First-principles data

We ran r²SCAN on YZr$_2$N$_3$ [No. 12] and found that its bulk modulus is 230 GPa.